Computed values

With HSEsol, we obtain for ZrAg<sub>2</sub> (space group I4/mmm) a calculated band gap of 0.00 eV. With HSEsol, we obtain for Ga3NP2 (space group I-4m2) a calculated band gap of 1.02 eV. With evGW0@r2SCAN, we obtain for PtSe<sub>2</sub>Br<sub>2</sub> (space group C2/m) a calculated band gap of 1.70 eV. Calculations on the (1 0 0) surface plane of Zr<sub>2</sub>Te (space group C2/m) (22.8 Å film) with vdW-DF3-opt1 yield a calculated band gap of 0.00 eV.